1. SiMe3(NEt2) adsorbed on α-cristobalite SiO2(101) with 4.9 single silanols per nm², molecularly adsorbed at 0.61 per nm²: HSE06-D3//r²SCAN+rVV10 (remark: the same calculation in r2SCAN+rVV10 missed its lab check) ΔE_ads (negative means binding) -1.03 eV